First-principles data

When LiSrRhF6 (P312) is calculated with AM05, the enthalpy of formation is -2.74 eV/atom. When RuRhPtAl3 (Amm2) is calculated with vdW-DF-cx (remark: doubtful: it includes the strain energy of another functional's geometry), the enthalpy of formation is -0.96 eV/atom. We ran SevenNet-0 (machine-learned potential) on Ni2Ga2Ge (nickel gallium germanide) (No. 164) and found that its enthalpy of formation is -0.34 eV/atom. When Ba2CuS3 (barium copper sulfide) (No. 71) is calculated with optB88-vdW, the enthalpy of formation is -1.82 eV/atom. We ran DFT (PBEsol) on Se1 Si1 Zr3 (No. 63) and found that its enthalpy of formation is -0.92 eV/atom. When intermetallic TaIrCoAl (No. 160) is calculated with DFT (r2SCAN), the enthalpy of formation is -0.72 eV/atom. We ran mBEEF on TaNbRu4Ni2 (I4/mmm) and found that its enthalpy of formation is -0.28 eV/atom. We ran DFT (LDA) on BaSrC4 (barium strontium carbide) (No. 2) and found that its enthalpy of formation is 0.18 eV/atom. We ran DFT (r2SCAN) on O4 Sb1 Sc1 (No. 14) and found that its enthalpy of formation is -2.56 eV/atom. We ran hybrid DFT (HSE06) on intermetallic WNiCu2 (No. 99) and found that its enthalpy of formation is 0.21 eV/atom. When intermetallic TiOsCoGa (No. 216) is calculated with AM05, the enthalpy of formation is -0.48 eV/atom. We ran DFT (PBEsol) on Y2IrGa3 (Cm) and found that its enthalpy of formation is -0.78 eV/atom.